First-principles data

With B3LYP-D4/C-PCM, we obtain for the intermediate in the aqueous cleavage of the Ga-As bond of Ga(OH)2(H2O)-AsH2 (a cluster model of GaAs) by water (2 further explicit waters, in pure water, hydrolysis; at this point: with the bond whole and no new group other than water on the metal) a d(Ga–As) for the bond to the leaving group of 2.494 Å.
With B3LYP-D4/C-PCM, we obtain for aqueous Ga(OH)2(H2O)-AsH2 (before any attack on the bond shown by the dash) a d(Ga–As) for the bond to the leaving group of 2.428 Å.
With B3LYP-D4/C-PCM, we obtain for the second activated complex formed when an aqueous OH⁻ ion cleaves the gallium–arsenic bond of the GaAs model compound Ga(OH)2(H2O)-AsH2 (2 further explicit waters, etchant at 1 mol/L, hydrolysis; at this point: H transfer) a d(Ga–As) for the bond to the leaving group of 3.939 Å and an unsigned wavenumber of the imaginary mode of 1192 1/cm.
With B3LYP-D4/C-PCM, we obtain for the third saddle point along the reaction path for Ga–As bond rupture by H3PO4 in water-solvated GaCl2(H2O)-AsH2 (cluster model for GaAs) (3 further explicit waters, etchant at 1 mol/L, a path on which the metal first binds the new group; at this point: Ga-As breaks) a d(Ga–As) for the bond to the leaving group of 3.067 Å and an unsigned wavenumber of the imaginary mode of 61 1/cm.
With B3LYP-D4/C-PCM, we obtain for the intermediate in the aqueous cleavage of the Ga-As bond of Ga(OH)2(H2O)-AsH2 (a cluster model of GaAs) by water (helped by NH3) (3 further explicit waters, etchant at 1 mol/L, hydrolysis; at this point: with the bond whole and no new group other than water on the metal) (remark: a structure keeps a stray imaginary mode) a d(Ga–As) for the bond to the leaving group of 2.499 Å.
Calculations on the first transition structure for hydrolytic scission of the Ga-As bond of GaCl2(H2O)-AsH2, a molecular model of GaAs, in water (3 further explicit waters, in pure water, hydrolysis; at this point: H transfer) with B3LYP-D4/C-PCM yield a d(Ga–As) for the bond to the leaving group of 2.436 Å and an unsigned wavenumber of the imaginary mode of 889 1/cm.
Calculations on the first intermediate in the aqueous oxidation of the Ga-As bond of Ga(OH)2(H2O)-AsH2 (a cluster model of GaAs) by HO2⁻ (3 further explicit waters, etchant at 1 mol/L, multistep oxidation; at this point: with the bond whole and no new group other than water on the metal after the oxidant has split) with B3LYP-D4/C-PCM yield a d(Ga–As) for the bond to the leaving group of 2.495 Å.
With B3LYP-D4/C-PCM, we obtain for the first activated complex formed when an aqueous OH⁻ ion breaks the gallium–arsenic bond of the GaAs model compound Ga(OH)2(H2O)-AsH2 (1 further explicit water, etchant at 1 mol/L, hydrolysis; at this point: Ga-O forms and Ga-As breaks) a d(Ga–As) for the bond to the leaving group of 3.598 Å, an unsigned wavenumber of the imaginary mode of 54 1/cm, a Ga···O distance for the bond being formed of 2.006 Å and an attack angle relative to the bond to the leaving group of 69 degrees.
Calculations on the third transition state in the aqueous cleavage of the Ga-As bond of Ga(OH)2(H2O)-AsH2 (a cluster model of GaAs) by H3PO4 (4 further explicit waters, etchant at 1 mol/L, a path on which the metal first binds the new group; at this point: Ga-As breaks) with B3LYP-D4/C-PCM yield a d(Ga–As) for the bond to the leaving group of 3.248 Å and an unsigned wavenumber of the imaginary mode of 36 1/cm.
With B3LYP-D4/C-PCM, we obtain for the second transition state in the aqueous oxidation of the Ga-As bond of Ga(OH)2(H2O)-AsH2 (a cluster model of GaAs) by H2O2 (3 further explicit waters, etchant at 1 mol/L, multistep oxidation; at this point: 2 H transfers) a d(Ga–As) for the bond to the leaving group of 2.491 Å and an unsigned wavenumber of the imaginary mode of 999 1/cm.
Calculations on the second intermediate in Ga–As bond cleavage of Ga(OH)2(H2O)-AsH2 (GaAs cluster model) by H3PO4 in water (1 further explicit water, etchant at 1 mol/L, a path on which the metal first binds the new group; at this point: with the bond whole and a new group other than water on the metal) with B3LYP-D4/C-PCM yield a d(Ga–As) for the bond to the leaving group of 2.455 Å.
With B3LYP-D4/C-PCM, we obtain for the first transition structure for hydrolytic scission of the Ga-As bond of Ga(OH)2(H2O)-AsH2, a molecular model of GaAs, in water (no further explicit waters, etchant at 1 mol/L, hydrolysis; at this point: 2 H transfers) a d(Ga–As) for the bond to the leaving group of 2.456 Å and an unsigned wavenumber of the imaginary mode of 1237 1/cm.
Calculations on the first saddle point on the reaction path for Ga–As bond rupture by H3PO4 in water-solvated Ga(OH)2(H2O)-AsH2 (cluster model for GaAs) (4 further explicit waters, etchant at 1 mol/L, a path on which the metal first binds the new group; at this point: Ga-O forms) with B3LYP-D4/C-PCM yield a d(Ga–As) for the bond to the leaving group of 2.413 Å, an unsigned wavenumber of the imaginary mode of 55 1/cm, a Ga···O distance for the bond being formed of 2.852 Å and an attack angle relative to the bond to the leaving group of 79 degrees.
Calculations on the second transition state in the aqueous cleavage of the Ga-As bond of GaCl2(H2O)-AsH2 (a cluster model of GaAs) by OH⁻ (3 further explicit waters, etchant at 1 mol/L, hydrolysis; at this point: H transfer) with B3LYP-D4/C-PCM yield a d(Ga–As) for the bond to the leaving group of 4.199 Å and an unsigned wavenumber of the imaginary mode of 836 1/cm.
With B3LYP-D4/C-PCM, we obtain for the intermediate in the aqueous cleavage of the Ga-As bond of Ga(OH)2(H2O)-AsH2 (a cluster model of GaAs) by OH⁻ (6 further explicit waters, etchant at 1 mol/L, hydrolysis; at this point: with the bond broken and no new group other than water on the metal) a d(Ga–As) for the bond to the leaving group of 4.149 Å.
Calculations on the first transition state in the aqueous oxidation of the Ga-As bond of GaCl2(H2O)-AsH2 (a cluster model of GaAs) by H2O2 (3 further explicit waters, etchant at 1 mol/L, multistep oxidation; at this point: As-O forms, O-O breaks and 3 H transfers) with B3LYP-D4/C-PCM yield a d(Ga–As) for the bond to the leaving group of 2.431 Å and an unsigned wavenumber of the imaginary mode of 538 1/cm.